1. calomel (mercury(I) chloride): r2SCAN CBM effective mass 0.60 m_0
2. monoclinic SnCSi2O8 (space group #5), +3% biaxial strain in the (010) plane, other dimensions held: PBE mean nearest-neighbor separation 1.568 Å, minimum first-shell coordination distance d_min of Sn 1.965 Å, distance from tin to the furthest atom in its first coordination sphere 1.990 Å
3. Sb2S2Te (space group I4/mmm), at 3 GPa: revPBE (remark: doubtful) DOS near E_F (about ±0.2 eV) 0.119 states/eV per atom
4. orthorhombic Ga2AsSb (space group #26), -2% uniaxial strain along [100]: PBE distance from arsenic to the furthest atom in its first coordination sphere 2.511 Å, mean transverse normal strain 0.420 %
5. double perovskite Ba2LiReO6 (space group Fm-3m): LAK (remark: doubtful: it includes the strain energy of another functional's geometry) E_f -2.62 eV atom⁻¹
6. monoclinic hafnia (space group #14), -2.25% biaxial strain in the (001) plane: r2SCAN CBM effective mass 1.41 m_0
7. tetragonal AuMgNa4 (space group #97), -1.5% biaxial strain in the (110) plane: MACE-MPA-0 (machine-learned potential) energy relative to the unstrained structure 1.614 meV atom⁻¹, mean in-plane stress σ_∥ (positive = tensile) -0.610 GPa
8. HfZrTiN3 (space group P3m1), -1% uniaxial strain along [0001]: SevenNet-l3i5 (machine-learned potential) energy relative to the unstrained structure 0.996 meV atom⁻¹, uniaxial stress (+ tensile, − compressive) -2.833 GPa